Calculated properties

In3Al2AsSb4 (I-4m2, No. 119) was studied in HSE06, where its calculated largest Eg near the Fermi energy equals 0.663 eV and its calculated gap between the highest occupied and lowest unoccupied levels equals 0.663 eV.
Within HSE03, a neutral native strontium interstitial (Sr_i) in SrRuCoO6 (P312, No. 149) (simulation box of 27 atoms) (remark: doubtful) is found to have a calculated largest Eg near the Fermi energy of 1.520 eV, a calculated gap between the highest occupied and lowest unoccupied levels of 1.520 eV, a cell spin magnetic moment of 3 μB and a largest local spin magnetic moment μ_spin of 2.037 μB.
A neutral sulfur vacancy defect (v_S) (next to 1 Hg and 3 Zn) in CdHg2ZnS4 (R3m, No. 160) (simulation box of 32 atoms) was studied in HSE06, where its calculated largest Eg near the Fermi energy equals 1.564 eV and its calculated gap between the highest occupied and lowest unoccupied levels equals 1.564 eV.
Within r2SCAN, Rb2CuF5 (P4/mmm) is found to have a calculated largest Eg near the Fermi energy of 4.386 eV and a calculated gap between the highest occupied and lowest unoccupied levels of 1.356 eV.
Within HSE06, Mg5NiO6 (C2/m, No. 12) is found to have a calculated largest Eg near the Fermi energy of 5.194 eV, a calculated gap between the highest occupied and lowest unoccupied levels of 5.194 eV and a largest local spin magnetic moment μ_spin of 1.698 μB.
Within r2SCAN, Te substituting for Ag in delafossite AgInO2 (R-3m) (25% Te) (remark: doubtful: the cells may be in different spin or electronic states, so their differences needn't come from the stated change) is found to have a calculated largest Eg near the Fermi energy of 0.427 eV and a calculated gap between the highest occupied and lowest unoccupied levels of 0.000 eV. In experiments on undoped AgInO2 (α, delafossite, R-3m), the band gap is 1.92 eV.
Within LAK, SrPtO3 (Cmcm, No. 63) is found to have a calculated largest Eg near the Fermi energy of 1.521 eV and a calculated gap between the highest occupied and lowest unoccupied levels of 1.521 eV.
Ag2SiTe3 (Cc) was studied in PBE0, where its calculated largest Eg near the Fermi energy equals 1.735 eV and its calculated gap between the highest occupied and lowest unoccupied levels equals 1.735 eV.
Hf2Ni2GaBi (Fdd2, No. 43) was studied in HISS+SOC, where its calculated largest Eg near the Fermi energy equals 0.385 eV and its calculated gap between the highest occupied and lowest unoccupied levels equals 0.385 eV.
alpha-PbO2 (Pbcn) was studied in HSE06, where its calculated largest Eg near the Fermi energy equals 0.392 eV and its calculated gap between the highest occupied and lowest unoccupied levels equals 0.392 eV. As measured, PbO2 (β, P42/mnm) has an optical gap of 1.7 eV.
Cs2LiMnO4 (Cmc21, No. 36) was studied in GW (G0W0@r2SCAN), where its calculated largest Eg near the Fermi energy equals 4.295 eV and its calculated gap between the highest occupied and lowest unoccupied levels equals 4.295 eV.
Within M06-HF, CuAu-ordered copper indium sulfide (P-4m2, No. 115) is found to have a calculated largest Eg near the Fermi energy of 6.703 eV and a calculated gap between the highest occupied and lowest unoccupied levels of 6.703 eV. In the lab, CuInS2 (tetragonal, I-42d) shows a band gap of 1.5 eV (direct).
Within DD-r2SCANH, a neutral argon interstitial defect (Ar_i) in KCu2TaSe4 (Pm, No. 6) (simulation box of 32 atoms) is found to have a calculated largest Eg near the Fermi energy of 3.004 eV and a calculated gap between the highest occupied and lowest unoccupied levels of 3.004 eV.
Within HSEsol, an antimony dopant on a vanadium site (Sb_V) in SrVO3 (P21/m, No. 11) (1/6 substitution) (remark: doubtful) is found to have a calculated largest Eg near the Fermi energy of 1.471 eV.
Within HSE06, a cobalt dopant on an aluminum site (Co_Al) in AgCdAlTe3 (Cm, No. 8) (1/6 substitution) (remark: doubtful: the moment doesn't fit the electron count, so bands are partly filled on this k-mesh) is found to have a calculated largest Eg near the Fermi energy of 1.290 eV, a calculated gap between the highest occupied and lowest unoccupied levels of 0.000 eV, a cell spin magnetic moment of 3 μB and a largest local spin magnetic moment μ_spin of 2.585 μB.
Within HSE06, a hydrogen dopant on an oxygen site (H_O) (5-fold site) in Ca2ZrO4 (Pbam, No. 55) (1/16 substitution) is found to have a calculated largest Eg near the Fermi energy of 4.270 eV, a calculated gap between the highest occupied and lowest unoccupied levels of 0.922 eV, a cell spin magnetic moment of 1 μB and a largest local spin magnetic moment μ_spin of 0.232 μB.
Within r2SCAN+D3(BJ), Ga8Te4SeS3 (Pm, No. 6) is found to have a calculated largest Eg near the Fermi energy of 0.973 eV and a calculated gap between the highest occupied and lowest unoccupied levels of 0.973 eV.
Within DD-RSH-CAM, Ag4Cu4Ti2SeS7 (Cm, No. 8) (middle one of the dopant pairs) is found to have a calculated largest Eg near the Fermi energy of 2.916 eV and a calculated gap between the highest occupied and lowest unoccupied levels of 2.916 eV.
Within HSE06+D3, Cl substituting for O (1-fold site) in SeO2 (P212121) (1 in 16) is found to have a calculated largest Eg near the Fermi energy of 2.375 eV, a calculated gap between the highest occupied and lowest unoccupied levels of 2.375 eV, a cell spin magnetic moment of 1 μB and a largest local spin magnetic moment μ_spin of 0.404 μB.
M-type lutetium tantalate was studied in DD-RSH-CAM, where its calculated largest Eg near the Fermi energy equals 6.938 eV and its calculated gap between the highest occupied and lowest unoccupied levels equals 6.938 eV.
A neutral gallium vacancy defect (v_Ga) (site 3 of 3) in Ga3AlN4 (R3m, No. 160) (simulation box of 32 atoms) was studied in DD-PBE0, where its calculated largest Eg near the Fermi energy equals 1.485 eV, its calculated gap between the highest occupied and lowest unoccupied levels equals 1.485 eV, its cell spin magnetic moment equals 3 μB and its largest local spin magnetic moment μ_spin equals 0.670 μB. Measurements on Al0.25Ga0.75N (alloy, amorphous) find an optical gap of 4.1 eV (film, from transmission cutoff near 300 nm, UV-visible transmission).
Within B3PW91, K3CrO8 (I-42m, No. 121) is found to have a calculated largest Eg near the Fermi energy of 4.221 eV, a calculated gap between the highest occupied and lowest unoccupied levels of 4.221 eV and a largest local spin magnetic moment μ_spin of 1.309 μB.
A silicon dopant on a gallium site (Si_Ga) (site 2 of 5) in Ga5AlAs4Sb2 (Pmm2, No. 25) (1/10 substitution) was studied in HSE06, where its calculated largest Eg near the Fermi energy equals 0.708 eV and its calculated gap between the highest occupied and lowest unoccupied levels equals 0.000 eV.
Within r2SCAN, a neutral fluorine interstitial defect (F_i) in MgZn2Te3 (I-4m2, No. 119) (simulation box of 30 atoms) is found to have a calculated largest Eg near the Fermi energy of 2.001 eV and a calculated gap between the highest occupied and lowest unoccupied levels of 0.000 eV.